Calculated properties

crystal, space group, system, theory, result
ScZnVO4, Imma, "neutral Sc-on-Zn antisite, 28-atom cell", AM05, density of electronic states g(E) within roughly 0.4 eV on either side of the Fermi level 0.300 states/eV per atom; near-E_F spin polarization 88.40 %; total magnetic moment per cell 8.976 Bohr magnetons; largest atomic spin magnetic moment 1.925 Bohr magnetons
ordered Ta₀.₅Nb₀.₅W, No. 123, "substitutional Ti on the Ta site (Ti_Ta), 1 in 8", r2SCAN, density of electronic states g(E) within roughly 0.4 eV on either side of the Fermi level 0.795 states/eV per atom
Ir₄Mo₁₁Cd, No. 71, close pair, r2SCAN, density of electronic states g(E) within roughly 0.4 eV on either side of the Fermi level 0.955 states/eV per atom
W3MoRu12, Pmm2, "neutral Ru vacancy (site 5 of 8), 32-atom cell", HSE06, density of electronic states g(E) within roughly 0.4 eV on either side of the Fermi level 0.756 states/eV per atom